First-principles data

CdAl2O4 (cadmium aluminum oxide) [Pnma] | MACE-MPA-0 (machine-learned potential) | E_form -2.49 eV atom⁻¹ [measured: CdAl2O4 (cubic): formation enthalpy -1916.9 kJ/mol (298 K)]
Sr3ZnPtO6 (strontium zinc platinum oxide) [R-3c] | PBEsol (remark: doubtful: it includes the strain energy of another functional's geometry) | E_form -2.08 eV atom⁻¹
orthorhombic O3SrZr [Pnma] | MACE-MPA-0+D3(BJ) (machine-learned potential) | E_form -3.50 eV atom⁻¹ [measured: formation enthalpy -1767.3 kJ/mol (298 K)]
AgInTe2 (silver indium telluride) [P4/mmm] | r2SCAN (remark: doubtful: it includes the strain energy of another functional's geometry) | E_form -0.23 eV atom⁻¹ [measured: AgInTe2 (I-42d): formation enthalpy -123 kJ/mol]